Simulation summary

AgAl4Ba2Mg [C2/m, no. 12], -1.6% [010] uniaxial strain | r²SCAN | density of states within about 0.2 eV of the Fermi energy: 0.581 states/eV per atom | strain energy: 1.587 meV/atom | axial stress under uniaxial loading (tensile positive): -1.138 GPa
In2SnTe [I-42d, no. 122] | MS2 (remark: doubtful: it includes the strain energy of another functional's geometry) | ΔHf: -0.10 eV per atom
Tl4SiGeS10 [P1] | PET-OMat-S (machine-learned potential) | bulk modulus B0: 16 GPa
YVIr2Sb2 [Pmn21] | r²SCAN | calculated band gap Eg: 0.52 eV